DFT results

r2SCAN+rVV10 predicts that CrBa2S3 (space group No. 62) has a mean onsite force constant of the barium atoms of 72 N/m, a mean onsite force constant of the chromium atoms of 117 N/m and a mean onsite force constant of the sulfur atoms of 78 N/m.

r2SCAN+rVV10 predicts that Ca2Sr2SbAsO (space group No. 107) has a mean onsite force constant of the strontium atoms of 67 N/m, a mean onsite force constant of the calcium atoms of 104 N/m, a mean onsite force constant of the antimony atoms of 90 N/m, a mean onsite force constant of the arsenic atoms of 72 N/m and a mean onsite force constant of the oxygen atoms of 105 N/m.

DFT (r2SCAN) predicts that bismuth orthoborate (space group No. 14) has a mean onsite force constant of the bismuth atoms of 206 N/m, a mean onsite force constant of the boron atoms of 596 N/m and a mean onsite force constant of the oxygen atoms of 295 N/m.

DFT (r2SCAN) gives gadolinium molybdate (space group No. 15) a mean onsite force constant of the gadolinium atoms of 186 N/m, a mean onsite force constant of the molybdenum atoms of 866 N/m and a mean onsite force constant of the oxygen atoms of 250 N/m.

r2SCAN+rVV10 gives Cd3Gd2Ba4S10 (space group No. 36) a mean onsite force constant of the barium atoms of 75 N/m, a mean onsite force constant of the gadolinium atoms of 124 N/m, a mean onsite force constant of the cadmium atoms of 94 N/m and a mean onsite force constant of the sulfur atoms of 94 N/m.

r2SCAN+rVV10 gives LaY3Se6 (space group P21/m) a mean onsite force constant of the lanthanum atoms of 103 N/m, a mean onsite force constant of the yttrium atoms of 120 N/m and a mean onsite force constant of the selenium atoms of 98 N/m.

DFT (r2SCAN) gives Ga2La (space group No. 191) a mean onsite force constant of the lanthanum atoms of 82 N/m and a mean onsite force constant of the gallium atoms of 103 N/m.

r2SCAN+rVV10 gives Te2SO7 (space group Pmn21) a mean onsite force constant of the tellurium atoms of 385 N/m, a mean onsite force constant of the sulfur atoms of 1158 N/m and a mean onsite force constant of the oxygen atoms of 290 N/m.